Q: What does GGA-PBE give for CsRbCoAs2 (Cmcm)?
A: The unit-cell edge length a is 6.985 Å, the lattice parameter b is 16.22 Å and the c-axis lattice parameter is 5.714 Å.

Task: estimate the r²SCAN result for W$_2$Mo$_2$P$_5$As$_3$ (No. 8).
Answer: unit-cell edge length a 15.31 Å, lattice parameter b 3.215 Å, c-axis lattice parameter 10.22 Å, crystallographic density D$_x$ 8.315 g/cm^3, average nearest-neighbor distance 2.331 Å and lattice angle β of the conventional cell 131.8 degrees

Q: What does r²SCAN give for BaYPdNiO$_5$ (No. 99) (under 5 GPa)?
A: The unit-cell edge length a is 3.884 Å, the c-axis lattice parameter is 7.411 Å, the crystallographic density D$_x$ is 7.002 g/cm^3, the average nearest-neighbor distance is 2.079 Å, the smallest first-neighbour distance of barium is 2.748 Å and the maximum distance from Ba to its first-shell neighbors is 2.948 Å.

Task: estimate the HSE result for InGa$_4$P$_2$As$_3$ (No. 44) (-2% axial strain in the [010] direction).
Answer: unit-cell edge length a 4.005 Å, lattice parameter b 19.69 Å, c-axis lattice parameter 5.715 Å, crystallographic density D$_x$ 5.013 g/cm^3, average nearest-neighbor distance 2.409 Å and smallest first-neighbour distance of arsenic 2.433 Å